{"compound": "Nb2Mo6CN7", "space_group": "P3m1", "system": "Bi substituting for Mo (site 2 of 6), 16.7% Bi", "method": "rev-vdW-DF2", "DOS near E_F (about ±0.4 eV) [states/eV per atom]": 0.342}